1. rhombohedral In₄GaP₅ [R3m, No. 160]: DFT (r2SCAN) hole eff. mass (directional harmonic avg.) 0.163 mₑ
2. MnSbSe2I [C2/m], Sn substituting for Sb, 16.7% Sn: hybrid DFT (HSE06) (remark: doubtful: the k-mesh, or the interpolation on it, may be too coarse) calculated largest Eg near the Fermi energy 1.507 eV, maximum site-projected spin moment 4.536 μB
3. trigonal MoSeTe [P3̄m1, No. 164], 2D sheet, 3 layers: rev-vdW-DF2 (remark: doubtful) ionisation energy 4.42 eV
4. monoclinic W₃MoSe₇Te [Cm, No. 8], neutral V_Se (site 5 of 7), 24-atom cell, from the pure elements: PET-OMat-S (machine-learned potential) (remark: doubtful: it includes the strain energy of another functional's geometry) energy of formation 3.31 eV
5. orthorhombic PdPtSn₈ [C222, No. 21]: DFT (PBE) density of states within about 0.2 eV of the Fermi energy 0.346 states/eV per atom
6. monoclinic PdTaNbS₆ [Cm, No. 8], 2D sheet, 1 layer: PBE+D3(BJ) work function φ 5.58 eV
7. rhombohedral MgCdZn₂S₄ [R3m, No. 160]: DFT (PBEsol) calculated largest Eg near the Fermi energy 1.591 eV, calculated energy separation between the highest filled and lowest empty states 1.591 eV
8. triclinic PbC₂O₄ [P1̄, No. 2], 2D sheet, 1 layer: rev-vdW-DF2 calculated electronic band gap 3.01 eV
9. (112̄0)-oriented trigonal SnC surface [P3m1, No. 156], 7.1 Å film: PET-OMat-S (machine-learned potential) surface energy γ 0.86 J/m2
10. rhombohedral Ga₃AlO₆ [R3, No. 146], neutral Oᵢ, 40-atom cell: DFT (PBEsol) maximum atomic displacement in the host lattice 0.719 Å
11. (111)-oriented α-CaF₂ surface, 9.6 Å film: WC ionisation energy 8.05 eV [expt.: CaF2 (Fm-3m): ionisation energy 11.96 eV (printed as work function, counted from valence band top)]
12. trigonal ZrReSi [P31m, No. 157]: optB88-vdW density of states within about 0.4 eV of the Fermi energy 0.276 states/eV per atom